Simulation summary

* ZnCo2Ta2 in P4/mbm, #127: r2SCAN meta-GGA density of states at the Fermi level with spin-orbit coupling 0.36 per eV per atom, cohesive energy including spin-orbit coupling 5.25 eV per atom
* InZnRhBa in R3m, #160: r2SCAN meta-GGA (remark: metallic, and in good metals electrons carry most of the heat) Pugh's ratio B/G 3.47, longitudinal wave velocity 3.28 km/s, transverse speed of sound 1.50 km/s, average sound velocity 1.69 km/s, ΘD 169 K, lower limit of lattice thermal conductivity 0.40 W/(m K)